First-principles data

We ran LDA on hexagonal SbVAs2F2 in P-6m2 ((0001)-plane biaxial strain: -3%) and found that its DOS within ~0.2 eV of EF is 0.366 states/eV per atom.
We ran PBEsol on tetragonal ordered GaTe0.5S0.5 in P4/mmm (external pressure of 1 GPa) and found that its DOS within ~0.2 eV of EF is 0.314 states/eV per atom and its average vF is 9.502 10⁵ m/s.
When monoclinic NbTe2 (ε_biax = +1.6% in the (001) plane, all other strains zero) is calculated with r2SCAN+D3(BJ), the DOS within ~0.2 eV of EF is 0.405 states/eV per atom, the energy difference ΔE with respect to the unstrained lattice is 3.841 meV atom⁻¹ and the average in-plane stress (tensile positive) is 1.526 GPa.
When CsCl-type RuAl ((001)-plane biaxial strain: +1%) is calculated with r2SCAN+rVV10, the DOS within ~0.2 eV of EF is 0.762 states/eV per atom and the average vF is 5.760 10⁵ m/s.
We ran rev-vdW-DF2 on trigonal WVSeTe3 in P3m1 (same cell size and shape as WMoSeTe3) (remark: doubtful) and found that its DOS within ~0.2 eV of EF is 0.331 states/eV per atom and its electron spin polarization in an energy window around EF is -38.46 %.
We ran rev-vdW-DF2 on tetragonal LaAgAl3 in I4mm and found that its DOS within ~0.2 eV of EF is 0.280 states/eV per atom.
When tetragonal CdCoO3 in P4/mmm (external pressure of 8 GPa) is calculated with revTPSS, the DOS within ~0.2 eV of EF is 0.564 states/eV per atom, the electron spin polarization in an energy window around EF is -72.50 % and the maximum spin magnetic moment on a single atom is 1.666 μ_B.
When L12 Ni3Mn is calculated with SCAN, the DOS within ~0.2 eV of EF is 0.452 states/eV per atom, the electron spin polarization in an energy window around EF is -22.72 % and the maximum spin magnetic moment on a single atom is 3.600 μ_B. When it is measured, the ordered moment is 3.2 μB (for Mn, ordered alloy).
We ran PBE on L12 NbRu3 in Pm-3m (external pressure of 10 GPa) and found that its DOS within ~0.2 eV of EF is 1.033 states/eV per atom and its average vF is 5.228 10⁵ m/s.
When Mn in Im-3m is calculated with PBE (remark: not the ground state), the DOS within ~0.2 eV of EF is 2.019 states/eV per atom, the average vF is 2.611 10⁵ m/s, the electron spin polarization in an energy window around EF is 55.61 %, the VRH shear modulus G is 52.33 GPa, the aggregate Young's modulus Y (VRH) is 146.6 GPa and the second-order elastic constant C11 is 254.8 GPa. In the lab, Mn (cubic) shows a Young's modulus of 198 GPa. In the lab, Mn (α, I-43m) shows a shear modulus of 79.5 GPa.
We ran PBEsol on gray antimony (Sb) (uniaxially strained by +1.5% along [0001]) (remark: doubtful: the k-mesh, or the interpolation on it, may be too coarse) and found that its DOS within ~0.2 eV of EF is 0.097 states/eV per atom.
We ran rSCAN on tetragonal HfNbCN in P4/mmm and found that its DOS within ~0.2 eV of EF is 0.359 states/eV per atom and its average vF is 7.850 10⁵ m/s.
We ran PBE on NiSi2 in Fm-3m and found that its DOS within ~0.2 eV of EF is 0.303 states/eV per atom, its average vF is 6.837 10⁵ m/s, its VRH shear modulus G is 47.97 GPa, its aggregate Young's modulus Y (VRH) is 129.6 GPa, its second-order elastic constant C11 is 181.3 GPa and its second-order elastic constant C12 is 126.8 GPa.
We ran r²SCAN on trigonal Al2Ru in P-3m1 and found that its DOS within ~0.2 eV of EF is 0.516 states/eV per atom and its average vF is 5.846 10⁵ m/s.
When CuInO2 in P3m1 is calculated with AM05, the DOS within ~0.2 eV of EF is 0.426 states/eV per atom and the average vF is 1.931 10⁵ m/s.
When tetragonal SrNbO2S in P4/mmm is calculated with LDA, the DOS within ~0.2 eV of EF is 0.256 states/eV per atom, the VRH shear modulus G is 66.94 GPa, the aggregate Young's modulus Y (VRH) is 174.7 GPa, the second-order elastic constant C11 is 352.3 GPa, the second-order elastic constant C12 is 132.9 GPa and the second-order elastic constant C13 is 44.47 GPa.